First-principles data

Crystal; Symmetry; System; Functional; Remark; Result
Ge3Si2C; I-4m2; +0.5% biaxial strain in the (001) plane; GFN1-xTB (tight binding); -; cell volume per atom 19.8 A^3/atom
LiAuC2; P-6m2; -; HSE06; -; cell volume per atom 16.7 A^3/atom
ScRh2CuB; P4/mmm; -; r²SCAN; without LO-TO splitting; ω_max(Γ) 613 cm⁻¹
Rb3TaSeTe3; R3m; -; r²SCAN; -; E_f -1.07 eV per atom